DFT results

Task: estimate the r2SCAN result for the (001) surface of PtAu<sub>8</sub> (space group I4/mmm, no. 139) (8.1 Å film).
Answer: density of states within about 0.2 eV of the Fermi level 0.289 states/eV per atom